First-principles data

* Hf2Ta3C5 (I4/mmm, No. 139): r2SCAN meta-GGA magnetic moment 0.0 μB/atom
* LaCoRu2B2 (Cmmm): r2SCAN meta-GGA magnetic moment 0.0 μB/atom
* LaH2Br (R-3m, No. 166): r2SCAN+rVV10 magnetic moment 0.0 μB/atom
* CsLu2Cu3Se5 (Cmcm, No. 63): r2SCAN meta-GGA magnetic moment 0.0 μB/atom